First-principles data

Crystal	Space group	System	Theory	Remark	Result	measured
Sc$_8$SnPb$_3$N$_2$	Amm2, #38	-	DFT-PBEsol	-	electronic density of states near the Fermi level (within about 0.4 eV) 0.617 states/eV per atom	-
Rb$_2$InH$_5$	P4/mmm, #123	-	DFT-PBEsol	-	crystallographic density D$_x$ 3.196 g/cc; mean distance to the closest neighbouring atom 2.191 Å; unit cell dimension a 6.170 Å; c lattice constant 3.968 Å; mean Rb-site bond distance (CN = 10) 2.985 Å	-
MoMnF$_5$	C2/c, #15	-	DFT-HSE06	-	magnetic moment 0.29 μB/atom	-
CaCu2Te2	P-3m1	-	SCAN	doubtful: it includes the strain energy of another functional's geometry	formation energy per atom -0.68 eV/atom	-
ordered NbS$_{0.5}$Se$_{0.5}$Te	P3m1, #156	P3m1 order with 27% unlike pairs	DFT-r2SCAN	-	electronic density of states near the Fermi level (within about 0.4 eV) 0.766 states/eV per atom	-
C$_{18}$H$_{10}$F$_3$NO$_6$S$_4$	P-1, #2	-	PET-OMat-S+D3(BJ) (machine-learned potential)	-	lowest optical phonon frequency at Γ (imaginary shown as negative) 32.93 cm^-1	-
MnB (manganese monoboride)	I4$_1$/amd, #141	-	HISS	-	computed energy band gap 0.00 eV	MnB (Pnma): band gap = 0 eV (a metal, no gap)
C$_7$H$_4$Cl$_2$O	P2$_1$, #4	+3% biaxial strain in the (001) plane, other dimensions held	r2SCAN+D4	doubtful	direction-averaged hole mass m$_h$ (harmonic mean) 3.582 m₀	-
Zr$_4$HfMoN$_6$	C2/m, #12	-	DFT-r2SCAN	-	formation energy per atom -1.40 eV/atom	-
Ti$_3$TaAl$_2$C$_2$	P3m1, #156	+0.75% biaxial strain in the (10-10) plane	DFT-r2SCAN	-	computed energy band gap 0.00 eV	-
C$_{12}$H$_{12}$Te$_4$	C2/m, #12	at 4.5 GPa	HSE06+D3	-	crystallographic density D$_x$ 3.575 g/cc; mean distance to the closest neighbouring atom 1.268 Å; average distance from the Te site to its first coordination shell 2.043 Å	-
TaPd	P4/mmm	-	DFT (LDA)	-	average volume per atom 15.4 Å³ per atom	-
ordered Mg$_{0.2}$Zn$_{0.8}$Se$_{0.4}$Te$_{0.6}$	R3m, #160	-2% uniaxial strain along [11-20]	DFT-PBEsol	-	computed energy band gap 0.52 eV	-
Ba$_2$ZnF$_6$	I4/mmm, #139	-3% biaxial strain in the (110) plane	DFT-r2SCAN	-	average volume per atom 14.6 Å³ per atom	-
Cu$_6$ZnO$_8$	Fm-3m, #225	-	SevenNet-l3i5 (machine-learned potential)	-	incompressibility 141 GPa	-
Al8Sb7As	Fmm2	-	MS0	-	formation energy per atom -0.30 eV/atom	-